{"compound": "tetragonal GeIr₂Y₅", "space_group": "I4/mcm, tetragonal", "method": "r2SCAN meta-GGA", "V_zz(Ge) [×10²¹ V/m²]": -1.07, "EFG asymmetry parameter η at the Ge site": 0.00, "magnitude of C_Q(Ge) [MHz]": 5.09, "highest ν_NQR(Ge) [MHz]": 0.848}
{"compound": "orthorhombic Al₂BaGeLa", "space_group": "Cmcm, orthorhombic", "method": "r2SCAN meta-GGA", "bulk elastic modulus [GPa]": 38}
{"compound": "C5H6CoO4", "space_group": "P2/c", "method": "r2SCAN+rVV10 shifted to the HSE06 gap", "energy at which direct absorption first reaches 1 per micrometre [eV]": 5.19, "calculated absorption onset relative to the band gap [eV]": 0.05, "energy at which direct absorption first reaches 10 per micrometre [eV]": 5.75, "direct-transition absorption coefficient α(589 nm) [per μm]": 0.00, "ideal solar cell efficiency η (thickness L = 0.5 μm, direct absorption) [%]": 0.0}
{"compound": "monoclinic C₃PSc₆", "space_group": "P2₁/m, monoclinic", "method": "r2SCAN meta-GGA", "volume [Å³ per atom]": 16}
{"compound": "orthorhombic P₂Rh₅Y", "space_group": "Immm, orthorhombic", "method": "r2SCAN meta-GGA", "unscreened intraband plasma energy [eV]": 3.60, "lowest principal unscreened plasma frequency [eV]": 3.29, "lowest plasmon energy [eV]": 17.41, "Q_LSP (−ε′/ε″) at 633 nm": 0.13, "total solar absorptance of an opaque surface [%]": 41, "visible transmittance T_vis at a film thickness of 10 nm [%]": 22}
{"compound": "monoclinic AlCrIn₂Se₆", "space_group": "C2/c, monoclinic", "method": "r2SCAN meta-GGA", "hole mass along the b-axis [m_0]": 0.62, "valence-band hole effective mass at an angle of 4° to a [m_0]": 0.67, "effective mass of holes at 4° to the ab-plane normal [m_0]": 4.9}
{"compound": "triclinic F₈VYb₂", "space_group": "P1̄, triclinic", "method": "r2SCAN+U", "largest local spin moment inside an integration sphere [Bohr magnetons]": 1.57}
{"compound": "monoclinic Ge₂Ni₃Y₂", "space_group": "C2/m, monoclinic", "method": "r2SCAN meta-GGA", "elastic tensor component C11 [GPa]": 202, "elastic tensor component C12 [GPa]": 96.5, "elastic tensor component C13 [GPa]": 50.1, "elastic tensor component C22 [GPa]": 176, "elastic tensor component C23 [GPa]": 100, "elastic tensor component C33 [GPa]": 190}